Calculated properties

Calculations on hexagonal Zr2VFe3 (P63/mmc) with PBEsol+DMFT yield a maximum long-time d-shell magnetic moment in the paramagnetic phase of 0.780 μB, a largest instantaneous d-shell magnetic moment of 1.995 μB and an effective mass enhancement of 1.802.
With PBEsol+DMFT, we obtain for a neutral Mn vacancy defect in tetragonal CaMn4Al8 (I4/mmm) (26-atom supercell) a maximum long-time d-shell magnetic moment in the paramagnetic phase of 1.495 μB and a largest instantaneous d-shell magnetic moment of 2.390 μB.
Calculations on the (110) tetragonal CrN surface (I4/m) (15.9 Å thick layer) with PBEsol+DMFT yield a maximum long-time d-shell magnetic moment in the paramagnetic phase of 0.894 μB, a largest instantaneous d-shell magnetic moment of 2.118 μB and an effective mass enhancement of 1.581.
With PBEsol+DMFT, we obtain for substitutional Na on the Ca site (site 1 of 2) in orthorhombic Ca3MnN4 (Pmn21) (1/12 substitution) a maximum long-time d-shell magnetic moment in the paramagnetic phase of 1.445 μB and a largest instantaneous d-shell magnetic moment of 2.138 μB.
Calculations on substitutional Ni on the Fe site in L12 FePd3 (Ni doping level: 12.5%) with PBEsol+DMFT yield a maximum long-time d-shell magnetic moment in the paramagnetic phase of 2.989 μB and a largest instantaneous d-shell magnetic moment of 3.099 μB.
With PBEsol+DMFT, we obtain for substitutional Y on the Sc site (site 1 of 3) in rhombohedral Sc3MnS6 (R3) (1/9 substitution) a maximum long-time d-shell magnetic moment in the paramagnetic phase of 4.244 μB and a largest instantaneous d-shell magnetic moment of 4.323 μB.
Calculations on substitutional Ni on the Pb site in B1 PbSe (1/16 substitution) with PBEsol+DMFT (remark: doubtful: the run may have ended in a false, metastable or unconverged electronic or spin state) yield a maximum long-time d-shell magnetic moment in the paramagnetic phase of 0.907 μB and a largest instantaneous d-shell magnetic moment of 1.038 μB.
Calculations on D019 WCo3 (P63/mmc) with PBEsol+DMFT yield a maximum long-time d-shell magnetic moment in the paramagnetic phase of 0.239 μB and a largest instantaneous d-shell magnetic moment of 1.462 μB.